monoclinic Ti$_6$CSe$_2$ (C2/m, monoclinic), ε$_{biax}$ = -2.4% in the (001) plane
functional: SevenNet-l3i5 (machine-learned potential)
elastic strain energy: 9.563 meV per atom
half-trace of the in-plane stress tensor (compression negative): -4.221 GPa

tetragonal PbSiGe$_6$ (I$\bar{4}$, tetragonal), -2.25% biaxial strain parallel to (110), zero out-of-plane strain
functional: r2SCAN meta-GGA
elastic strain energy: 14.00 meV per atom
half-trace of the in-plane stress tensor (compression negative): -4.074 GPa

L12 Ni$_3$Sn, +1% biaxial strain parallel to (001), zero out-of-plane strain
functional: SevenNet-l3i5 (machine-learned potential)
elastic strain energy: 2.727 meV per atom
half-trace of the in-plane stress tensor (compression negative): 3.279 GPa

CaO, uniaxial [110] strain of +2.4%, laterally clamped
functional: r²SCAN+rVV10
elastic strain energy: 5.051 meV per atom
uniaxial stress (+ tensile, − compressive): 5.158 GPa

rhombohedral Bi$_2$Te$_3$ (R$\bar{3}$m, rhombohedral), uniaxial strain ε = +0.8% along [0001]
functional: rVV10
elastic strain energy: 0.207 meV per atom
uniaxial stress (+ tensile, − compressive): 0.229 GPa

C24H56BiI9N4 (P-1), +3% uniaxial strain along [010]
functional: DFT (PBEsol)
elastic strain energy: 0.168 meV per atom
uniaxial stress (+ tensile, − compressive): 0.174 GPa

InGa2TeSe2 (P3m1), -1% biaxial strain in the (0001) plane
functional: PET-OMAD-S+D3(BJ) (machine-learned potential)
elastic strain energy: 1.570 meV per atom
half-trace of the in-plane stress tensor (compression negative): -0.984 GPa

BiSb$_3$SeTe$_5$, sheet, uniaxial strain ε$_{yy}$ = +2%, y in-plane and ⊥ shortest lattice vector
functional: MACE-MPA-0 (machine-learned potential)
elastic strain energy: 1.627 meV per atom
uniaxial stress as force per unit width (positive for tension): 0.810 N/m

trigonal MgPb$_3$Sn$_2$S$_6$ (P3m1, trigonal), ε$_{biax}$ = -1% in the (0001) plane
functional: SG4
elastic strain energy: 1.065 meV per atom
half-trace of the in-plane stress tensor (compression negative): -0.675 GPa

Mg4IrPtAl2 (P-6m2), -2% biaxial strain in the (0001) plane
functional: PET-OMAD-S (machine-learned potential)
elastic strain energy: 9.917 meV per atom
half-trace of the in-plane stress tensor (compression negative): -4.676 GPa

orthorhombic GeSi$_4$C (Imm2, orthorhombic), uniaxial strain ε = +0.8% along [010]
functional: PET-OMat-S (machine-learned potential)
elastic strain energy: 0.611 meV per atom
uniaxial stress (+ tensile, − compressive): 1.487 GPa

rhombohedral Sn$_5$S$_2$Se$_2$Te (R3m, rhombohedral), +1.6% biaxial strain parallel to (10$\bar{1}$0), zero out-of-plane strain
functional: GAM
elastic strain energy: 2.004 meV per atom
half-trace of the in-plane stress tensor (compression negative): 0.652 GPa

Ba3NiNb2O9 (P-3m1), -2.25% uniaxial strain along [11-20], other dimensions held
functional: CHGNet 0.3.0 (machine-learned potential)
elastic strain energy: 4.833 meV per atom
uniaxial stress (+ tensile, − compressive): -4.919 GPa

trigonal SrTlO$_6$I (P312, trigonal), uniaxial strain ε = -3% along [1$\bar{1}$00]
functional: SOGGA11
elastic strain energy: 4.788 meV per atom
uniaxial stress (+ tensile, − compressive): -2.883 GPa

21R-SiC, uniaxial strain ε = -2% along [1$\bar{1}$00]
functional: Tersoff (force field)
elastic strain energy: 5.880 meV per atom
uniaxial stress (+ tensile, − compressive): -9.087 GPa

hexagonal SmAgPb (P6$_3$mc, hexagonal), under +2.25% shear between [1$\bar{1}$00] and [0001]
functional: DFT (PBEsol)
remark: doubtful: the cells may be in different spin or electronic states, so their differences needn't come from the stated change
elastic strain energy: -1.619 meV per atom

cubic CrIr$_3$ (Pm$\bar{3}$m, cubic), under +0.75% shear between [110] and [001]
functional: PET-OMat-S (machine-learned potential)
elastic strain energy: 0.636 meV per atom
shear component of the stress tensor: 1.935 GPa

tetragonal MgZnS$_2$ (P$\bar{4}$m2, tetragonal), +1.5% biaxial strain parallel to (001), zero out-of-plane strain
functional: SCAN
elastic strain energy: 4.389 meV per atom
half-trace of the in-plane stress tensor (compression negative): 2.305 GPa

orthorhombic FeB$_4$, ε$_{biax}$ = +1.5% in the (001) plane
functional: PET-OMat-S (machine-learned potential)
elastic strain energy: 5.779 meV per atom
half-trace of the in-plane stress tensor (compression negative): 8.259 GPa

tetragonal Ru$_3$Co$_2$ (I4/mmm, tetragonal), uniaxial strain ε = -2.4% along [001]
functional: DFT (PBEsol)
elastic strain energy: 6.001 meV per atom
uniaxial stress (+ tensile, − compressive): -6.171 GPa

tetragonal Pb$_4$STe$_3$ (P4/mmm, tetragonal), uniaxial strain ε = +1% along [001]
functional: GFN1-xTB (tight binding)
elastic strain energy: 2.664 meV per atom
uniaxial stress (+ tensile, − compressive): 2.921 GPa

tetragonal CdTe (P4$_2$/mnm, tetragonal), under +2.25% shear between [001] and [110]
functional: bond-order (force field)
elastic strain energy: 0.661 meV per atom
shear component of the stress tensor: 0.258 GPa

monoclinic Sr$_2$CaBr$_6$ (C2/m, monoclinic), uniaxial strain ε = +0.75% along [001]
functional: PET-OMAD-S+D3(BJ) (machine-learned potential)
elastic strain energy: 0.177 meV per atom
uniaxial stress (+ tensile, − compressive): 0.245 GPa

tetragonal TiNbN$_2$ (P4/mmm, tetragonal), ε$_{biax}$ = -1.6% in the (001) plane
functional: DFT (PBEsol)
remark: doubtful
elastic strain energy: 12.27 meV per atom

Zr5Sb4 (P63/mcm), -1% biaxial strain in the (11-20) plane
functional: PET-OMAD-S (machine-learned potential)
elastic strain energy: 2.797 meV per atom
half-trace of the in-plane stress tensor (compression negative): -2.159 GPa

orthorhombic Ge$_4$SPoTe$_2$ (Fmm2, orthorhombic), ε$_{biax}$ = +0.8% in the (001) plane
functional: r2SCAN meta-GGA
elastic strain energy: 0.789 meV per atom
half-trace of the in-plane stress tensor (compression negative): 0.655 GPa

L12-ordered CoPt$_3$, +2% biaxial strain parallel to (110), zero out-of-plane strain
functional: DFT (PBEsol)
remark: doubtful
elastic strain energy: 18.21 meV per atom

monoclinic Ca$_4$FeNi$_2$C$_5$ (C2/m, monoclinic), ε$_{biax}$ = -1.5% in the (001) plane
functional: MACE-MPA-0 (machine-learned potential)
remark: not the ground state
elastic strain energy: 2.152 meV per atom
half-trace of the in-plane stress tensor (compression negative): -1.515 GPa

Mo$_2$S$_2$SeTe, sheet, +1.6% equibiaxial in-plane strain
functional: DFT (PBEsol)
elastic strain energy: 6.405 meV per atom
average in-plane stress σ$_{2D}$ (+ tensile, − compressive): 2.160 N/m

Sr2CoWO6 (strontium cobalt tungstate) (Fm-3m), -0.8% biaxial strain in the (001) plane
functional: PET-OMat-S (machine-learned potential)
elastic strain energy: 1.173 meV per atom
half-trace of the in-plane stress tensor (compression negative): -1.827 GPa

monoclinic Ag$_4$Sn (C2/m, monoclinic), ε$_{biax}$ = +1.2% in the (100) plane
functional: MACE-MPA-0 (machine-learned potential)
remark: doubtful
elastic strain energy: 0.937 meV per atom
half-trace of the in-plane stress tensor (compression negative): 0.624 GPa

Mn2Ru5RhGa4 (Cm), +3% biaxial strain in the (010) plane, other dimensions held
functional: CHGNet 0.3.0 (machine-learned potential)
remark: not the ground state
elastic strain energy: 28.54 meV per atom
half-trace of the in-plane stress tensor (compression negative): 10.29 GPa